First-principles data

| crystal | space group | system | method | remark | result |
|---|---|---|---|---|---|
| PdCu4Bi intermetallic | F-43m, No. 216 | in the unit cell of PdCu4Sb | WC | - | electronic density of states near the Fermi level (within about 0.2 eV) 0.382 states/eV per atom |
| Pd7Al intermetallic | Fm-3m, No. 225 | - | GFN1-xTB (tight binding) | - | bulk modulus 141 GPa |
| ZrPt3S4Se4 | P3m1, No. 156 | - | revTPSS | doubtful: it includes the strain energy of another functional's geometry | enthalpy of mixing ΔH_mix from the P3m1 end members PtSSe and ZrSSe 62.53 meV atom⁻¹ |
| Li2MgCl2Br2 | Cmmm, No. 65 | - | LDA | - | electron effective mass 0.32 m_e |